YAuGe (space group P63mc), (10-10) surface, ending in half a plane of Y over AuGe
functional: DFT (r2SCAN)
outer atoms move out from slab middle (Y): -0.43 Å

Sr0.75Ca0.25Ta2O6 (space group Pnma), random alloy
functional: DFT (r2SCAN)
energy of formation: -3.29 eV per atom